Calculated properties

At the r2SCAN with HSE06 band edges level, As_Se in B1 magnesium selenide (remark: further charges may be stable) shows a FWHM at 300 K of the luminescence from electron capture by a centre of charge 0 of 0.42 eV.
At the r2SCAN level, a self-trapped hole (STH) in FePtSn2Ta2 (I-42d) (remark: no self-trapped carrier was found) shows a self-trapping energy of 0.00 eV.
According to r2SCAN, a (111)-oriented CaIn surface (Pm-3m) (terminated by In over Ca) has an E_vac − EF of 4.02 eV.
According to HSE06, a nearest-neighbor Te_Si–Te_Si pair in silicon has a magnetic moment (q = +2) of 0 μB, a magnetic moment (q = +1) of 1 μB and a magnetic moment (q = 0) of 0 μB.